According to HSE, SrCaInN (001) [Cmcm, No. 63] (film thickness 14.8 Å) has a calculated band gap of 0.0 eV.

At the r²SCAN level, the I_Te defect in Cs2PbTe2 [C2/c, No. 15] (substituted fraction x = 1/12) shows an a-axis lattice constant of 11.50 angstrom, a b of 15.60 angstrom, a c-axis length of 7.722 angstrom, a mean distance between the dopant and its 2 nearest neighbours of 3.753 angstrom and a change in average atomic volume of 0.797 %.

At the DFT-LDA level, Mg5Zn4 (100) [I4/mmm, No. 139] (film thickness 17.5 Å) shows a N(E) within ~0.2 eV of E_F of 0.384 states/eV per atom.

According to r²SCAN+SOC, the (100) surface of SrPd2Sb2 [P4/nmm] (6.9 Å film) has a N(E) within ~0.2 eV of E_F of 0.647 states/eV per atom.

According to GW (G0W0@PBEsol), Ba2InTaO6 [Fm-3m, No. 225] has a calculated largest energy gap near the Fermi level of 5.963 eV and a calculated E_LUMO − E_HOMO of 5.963 eV.

At the SOGGA level, a neutral W vacancy (next to 2 Ti and 12 W) in Ti3W5 [C2/m] (24-atom cell, Ti-rich) (remark: doubtful: it includes the strain energy of another functional's geometry) shows an E_form of 4.8 eV.

According to r²SCAN+D3(BJ), the neutral Nb_Mo defect in NbMo2Si6 [C222, No. 21] (36-atom supercell, elemental reference states) has an E_form of -0.2 eV.

According to HISS, a sheet of SbP [R3m] (1 layer) has a calculated smallest direct gap of 2.997 eV.

At the r²SCAN level, MgYPd [P-62m] shows an E_f of -0.7 eV atom⁻¹.

According to optPBE-vdW, Y3Al (111) [Pm-3m, No. 221] (film thickness 10.9 Å) has a calculated band gap of 0.0 eV.

At the r²SCAN level, the (110) surface of ZrO2 [Pca21] (10.9 Å film) shows a calculated band gap of 4.0 eV. As measured, bulk ZrO2 (phase not stated) has a band gap of 5.8 eV (indirect).

At the GGA-PBEsol level, RuNi4Al5 [P4/m, No. 83] shows a mean atomic volume of 12 A^3/atom.

According to r²SCAN, δ-Pd2Al3 has an a-axis lattice constant of 4.219 angstrom and a c-axis length of 5.158 angstrom. Experiment gives it a = 4.21, c = 5.15 Å.

At the r²SCAN level, the neutral Li_i defect in Ba3InSe4Cl [I4/mcm, No. 140] (36-atom supercell, elemental reference states) shows an E_form of 0.5 eV.

At the HSE level, PbSnSTe [Cm, No. 8] shows a calculated smallest direct gap of 0.825 eV.

According to v2-sregTM, the neutral N_i defect in Pt2Pd5Al [Pbam, No. 55] (cell size N_atoms = 32) has a N(E) within ~0.4 eV of E_F of 0.896 states/eV per atom.